Calculated properties

HSE06 on r2SCAN geometries gives an In atom (bonded to 4 O and 1 H; to 5 O without the defect; 2.35 Å from the defect) at an O vacancy holding one H (charge +1; as H on metal; the missing O was bonded to 1 In, 2 Ga and 1 Zn; nearest metals Ga at 1.7 Å, In at 2.5 Å, Ga at 2.6 Å, Zn at 2.7 Å and Ga at 3.4 Å) in low-density amorphous InGaZnO4 (5.53 g/cm³) (remark: such values missed their lab check, which had only other elements; a learned potential made the glass) a nuclear quadrupole interaction constant C_Q(¹¹⁵In) of -249 MHz.